First-principles data

At the DFT-PBEsol level, a neutral Li interstitial in Fe2O3 (R-3c) (40-atom cell, O-rich) shows a formation energy of -1.05 eV. At the DFT (r2SCAN) level, a neutral Ni-on-Ru antisite in RuNi (R-3m) (32-atom cell, Ru-rich) shows a formation energy of -0.65 eV. According to PET-OMat-S (machine-learned potential), a neutral C(i) center in Nb2CSn MAX phase (32-atom cell, from the pure elements) has a formation energy of 3.22 eV. At the DFT (r2SCAN) level, a neutral Ir vacancy in IrO2 (P42/mnm) (24-atom cell, O-rich) (remark: doubtful: it includes the strain energy of another functional's geometry) shows a formation energy of 1.06 eV.